DFT results

Bi2Al2Ru6Ti6K in P-4m2 / DFT (r2SCAN) / modulus of rigidity 60 GPa / Young's modulus E 144 GPa
GeS2 in Fd-3m / r2SCAN+rVV10 / mean surface energy of the equilibrium morphology 0.32 J/m² / flatness of the Wulff polyhedron 1 / elongation of the Wulff shape 1 / sphericity (Wulff construction) 0.91 / E_form (5 nm NP) -0.223 eV per atom
K2SbOF5 in P2_1/m / DFT (r2SCAN) / mean atomic volume 15.4 Å³/atom
Pt2NiTa in I4/mmm / DFT (r2SCAN) / formation enthalpy -0.69 eV per atom
SnBaAs2 in C2/c / DFT (r2SCAN) / compression modulus 38 GPa
BeSiO3 in Ibam, gap: HSE06 / the Bethe-Salpeter equation (on r2SCAN's bands) / BSE binding energy of the lowest singlet exciton 0.999 eV / first bright exciton energy above S1 505 meV / splitting between the lowest singlet and the first non-dark singlet 505 meV / total oscillator strength f_tot of the first bright exciton 0.39 per nm³ / polarization-maximized oscillator strength of the lowest bright excitonic transition 1.2 per nm³ / ΔEST 193.5 meV
AlCu4 in P2_13, element: Al / DFT (r2SCAN) / surface energy of the most stable facet and termination 1.66 J/m² / work function Φ for the most stable facet and termination 4.56 eV / plan-view Al share of the lowest-surface-energy plane 30 %
Ti5B2O3 in Cmmm / DFT (r2SCAN) / largest local moment 0.78 μB / saturation magnetic polarisation Js 0.00 T / absolute spin polarisation at the Fermi level 0.00 % / energy gain of the FM state over the most stable alternative spin configuration -114 meV per magnetic atom
BiMoTaHf in I4/mmm / DFT (PBEsol) / net magnetic moment μ 0.00 μ_B/atom
Sc2Sr4O6Te in I4/mmm / r2SCAN+rVV10 / computed VBM–CBM gap 2.56 eV
TaW4Pt7 in C2 / DFT (r2SCAN) / computed VBM–CBM gap 0.00 eV
Au2WV2C2 in P6_3/mmc / DFT (r2SCAN) / computed VBM–CBM gap 0.00 eV
Hf5GaLa3Se3S10 in C2/m / DFT (r2SCAN) / mass density 6.17 g/cm³ / decomposition energy (negative if stable) 37 meV/atom / crystal binding energy relative to isolated atoms 5.69 eV per atom / D(EF) 0.28 per eV per atom
double perovskite NbLuBa2O6 / hybrid DFT (HSE06) / computed lowest direct bandgap 4.53 eV
TaAg3Te4 in P-43m / DD-r2SCANH with spin-orbit coupling / minimum direct energy gap less the fundamental gap with the dielectric-dependent hybrid DD-r²SCANH 0.48 eV
Co2Lu3Si3 in Cmcm / DFT (r2SCAN) / mean atomic volume 17.0 Å³/atom